Simulation summary

Task: estimate the r2SCAN with spin-orbit coupling result for BiF8In (space group P-1, no. 2).
Answer: VB-edge spin splitting Δ_v from r2SCAN 0.000 meV, VBM k-linear spin-splitting strength (r2SCAN+SOC) 0.00 eV Å, Rashba-like share of the spin pattern at the top of the valence band (r2SCAN meta-GGA) 0.00 %, r2SCAN spin splitting at the conduction band minimum 0.000 meV and r2SCAN k-linear spin-splitting coefficient at the CBM 0.00 eV Å

Q: What does r2SCAN give for Mg3Pt17Ga4 (space group P422)?
A: The volumetric mass density is 16.89 g/cc, the formation energy ΔE_cp relative to the most competing phases is 24 meV per atom, the E_coh is 5.29 eV atom⁻¹ and the density of states at the Fermi energy is 0.57 per eV per atom.

Task: estimate the r2SCAN result for Ba3MgNb32O56 (space group P1, no. 1).
Answer: magnetization M 0.0 μB per atom

Q: What does r2SCAN give for the (0001) surface of KHf2N3 (space group P-3m1)?
A: The workfunction is 1.7 eV.

Q: What does r2SCAN give for Ag2MgSn3Se4S4 (space group C2/m)?
A: The magnetization M is 0.0 μB per atom.

Task: estimate the r2SCAN result for Ba3N2O12Si6 (space group P-3, no. 147).
Answer: volumetric mass density 4.18 g/cc, formation energy ΔE_cp relative to the most competing phases -14 meV per atom and E_coh 6.31 eV atom⁻¹

Task: estimate the r2SCAN result for an Au9Hf(20-1) slab (space group C2/m, no. 12).
Answer: workfunction 5.0 eV

Q: What does r2SCAN give for a N13Sc9Ti3(31-42) slab (space group R3, no. 146)?
A: The surface energy γ is 1.3 J/m2.

Q: What does r2SCAN give for a Hf4O15Pb5Zr(0001) slab (space group R-3, no. 148)?
A: The surface energy γ is 0.0 J/m2.

Q: What does r2SCAN give for Al2As2Ca4Se3 (space group R-3m, no. 166)?
A: The mean atomic volume is 25 Å³/atom.

Q: What does HSE06 give for Ge3Se2Te (space group P3m1, no. 156)?
A: The calculated band-gap energy is 0.7 eV.

Task: estimate the r2SCAN result for BaO6Pa2 (space group P-31m, no. 162).
Answer: volumetric mass density 6.89 g/cc, formation energy ΔE_cp relative to the most competing phases 91 meV per atom and E_coh 7.24 eV atom⁻¹

Task: estimate the r2SCAN+rVV10 result for a (102) slab of thallium tetrachlorozincate (Tl2ZnCl4) (space group Pnma, no. 62).
Answer: surface energy γ 0.2 J/m2

Task: estimate the r2SCAN result for a hexagonal gadolinium indate(21-30) slab.
Answer: surface energy γ 1.1 J/m2

Q: What does r2SCAN+U give for CaCdCo6F16 (space group I422)?
A: The mean atomic volume is 11 Å³/atom.

Task: estimate the r2SCAN+U+rVV10 result for Cu5O6 (space group C2/m, no. 12).
Answer: site magnetic moment (max.) 0.61 μ_B, μ_0M_s 0.00 T, Fermi-level spin polarization magnitude 0.00 % and min(E_non-FM) − E_FM -28 meV per magnetic atom